Computed values

crystal, system, functional, remark, result
As_Si substitutional defect at the coherent heterointerface of C54 TiSi2(001) and α-quartz SiO2(0001) (O-terminated), "substituting on the most open Si site, one solute atom per 0.59 nm², matched at 1:1 surface cells, rotated by 0.1°, SiO2 strained by -2.9% and -3.4%, with a the shortest axis and c the longest", r²SCAN, "not checked against measurements; an idealized interface, with no sites tried inside the SiO2", "segregation energy E_seg (zero: solute substituting in bulk TiSi2, negative: bound) -0.48 eV"
Al on the Si site at the (131) twin boundary in C54 TiSi2, "substituting for Si 1.4 Å from the boundary plane, one solute atom per 0.73 nm², with a the shortest axis and c the longest", r²SCAN, not checked against measurements, "segregation energy E_seg (zero: solute substituting in bulk TiSi2, negative: bound) -0.17 eV"
Cl substituting for Ti at the coincidence interface of C54 TiSi2(001) with Si-terminated 3C-SiC(111), "one solute atom per 0.59 nm², matched at 3:7 surface cells, rotated by 10.7°, SiC strained by 1.6% and 1%, with a the shortest axis and c the longest", RPBE, "not checked against measurements; an idealized interface, with no sites tried inside the SiC; the two sides sheared, so it depends on the coverage; the solute relaxes over 1 Å off that site", "ΔE_seg for the lowest-energy segregation site, bulk TiSi2 substitutional reference (negative = attractive) -3.39 eV"
P substituting for Ti at the coincidence interface of C54 TiSi2(001) with Ti-terminated TiN(111), "one solute atom per 1.38 nm², matched at 7:19 surface cells, rotated by 4.2°, TiN strained by -3.1% and -3.6%, with a the shortest axis and c the longest", r²SCAN, "not checked against measurements; an idealized interface, with no sites tried inside the TiN; the host has moments that may be an artifact; the interface was relaxed in a higher electronic state", "ΔE_seg for the lowest-energy segregation site, bulk TiSi2 substitutional reference (negative = attractive) -3.68 eV"